| crystal | case | functional | remark | result |
|---|---|---|---|---|
| all-amorphous ZrO2-on-Al2O3 stack | O atom (bonded to 1 Al at 1.75 Å and 1 Zr at 1.94 Å with an angle of 177°; 1.5 Å from the defect's centre; 0.4 Å into the amorphous Al2O3 from the interface) at an O vacancy (charge +2; 0.5 Å into the amorphous Al2O3 from the interface) in a stack | r2SCAN ΔSCF on HSE06 geometries | atoms' shifts narrowly missed their lab check; one small model of the interface; includes a wider rearrangement of the stack; not converged with the cell's size | XPS binding-energy shift of O 1s from the same atom's defect-free value -0.01 eV |
| SiO2 on the {0001} faces of 4H-SiC | O atom (bonded to 2 Si at 1.61 to 1.63 Å with an angle of 137°; 4.7 Å from the defect's centre; 5.3 Å into the amorphous SiO2 from the interface at the C face (000-1) of 4H-SiC) at an O vacancy (charge 0; 2.5 Å into the amorphous SiO2 from the interface at the C face (000-1) of 4H-SiC) in a stack | HSE06 ΔSCF | atoms' shifts narrowly missed their lab check; one small model of the interface | O 1s XPS peak shift toward higher binding energy from the average position inside the amorphous SiO2 before the defect is introduced -0.09 eV |